Computed values

Hf(OMe)4 adsorbed on α-cristobalite SiO2(101) with 2.4 OSiMe3 and 2.4 OH per nm², non-dissociative adsorption, θ = 0.61 nm⁻² by ωB97M-V//r²SCAN+rVV10 (remark: not checked against measurements; one of several forms of this termination; counts from the monomer, though the vapour can be largely dimers) => E_slab+ads − E_slab − E_ads,free -0.97 eV
B₂H₆ adsorbate on a bare α-Al₂O₃(0001) slab, non-dissociative adsorption, θ = 0.73 nm⁻² by rev-vdW-DF2//r²SCAN+rVV10 (remark: not checked against measurements) => E_slab+ads − E_slab − E_ads,free -0.60 eV
SiH₃(NiPr₂) adsorbed on the clean m-HfO₂(1̄11) surface, non-dissociative adsorption, θ = 0.76 nm⁻² by ωB97M-V//r²SCAN+rVV10 (remark: not checked against measurements; at best metastable, as a reacted form is lower in r2SCAN+rVV10) => E_slab+ads − E_slab − E_ads,free -1.48 eV
AlMeCl2 adsorbed on Si(100)-(2×1), with one OH and one H on each dimer, and every OH on the same side of the row, non-dissociative adsorption, θ = 0.85 nm⁻² by r²SCAN+rVV10 (remark: not checked against measurements; counts from the monomer, though the vapour can be largely dimers) => E_slab+ads − E_slab − E_ads,free -1.82 eV
Mo((CH3)3CN)2(N(CH3)2)2 adsorbed on Mo(110) precovered with 1.7 N(CH3)2 per nm², lateral cell area: 1.75 nm² by RPBE//rev-vdW-DF2 (remark: the same calculation in rev-vdW-DF2 missed its lab check on clean surfaces) => chemisorption or physisorption energy (negative if bound) 0.49 eV, shift in adsorption energy vs. the clean surface (positive if weaker) 0.92 eV
O₂ on H-precovered Co(0001) at one monolayer, H in fcc hollows, non-dissociative adsorption, θ = 1.19 nm⁻² by rev-vdW-DF2 (remark: not checked against measurements; at best metastable, as a reacted form is lower in r2SCAN+rVV10) => E_slab+ads − E_slab − E_ads,free -0.11 eV
Ru(dmbd)(CO)3 adsorbed on Ru(0001) precovered with 0.6 dmbd per nm², 1.59 nm² cell, dmbd: 2,3-dimethylbutadiene by r²SCAN+rVV10//rev-vdW-DF2 (remark: the same calculation in rev-vdW-DF2 missed its lab check on clean surfaces; a ligand is bound by another atom than usual) => chemisorption or physisorption energy (negative if bound) -4.31 eV